First-principles data

According to r2SCAN+rVV10, C14H28CdN2O12S2 (P-1) has a CBM effective mass of 1.90 m₀.

According to r2SCAN+U, CuNi2AsO6 (R3) has an energy above the convex hull of 72 meV/atom and a ρ_calc of 6.11 g/cm3.

According to r²SCAN, orthorhombic Rh3CuAl4 (Pmmm) has a main component V_zz of the EFG tensor at Cu of -0.56 ×10²¹ V/m², a Cu quadrupolar asymmetry parameter η_Q of 0.59, a magnitude of the Cu quadrupole coupling constant of 2.95 MHz and a highest-frequency Cu NQR line of 1.56 MHz.

At the r²SCAN level, rhombohedral BaSr2Pt7B2 (R-3m) shows a stiffness matrix element C11 of 226 GPa, a stiffness matrix element C12 of 89.3 GPa, a stiffness matrix element C13 of 84.0 GPa, a stiffness matrix element C33 of 236 GPa, a stiffness matrix element C44 of 44.4 GPa and a stiffness matrix element C14 of 6.1 GPa.